Calculated properties

isolated neutral Cr–Ag diatomic system, lowest state found, referenced to the free atoms by scalar-relativistic r2SCAN (remark: not checked against measurements) => V(r = 0.25 Å) 11460.9 eV, V(r = 0.3 Å) 7394.0 eV, V(r = 0.35 Å) 4969.0 eV, V(r = 0.4 Å) 3466.6 eV, V(r = 0.45 Å) 2490.7 eV, V(r = 0.5 Å) 1839.6 eV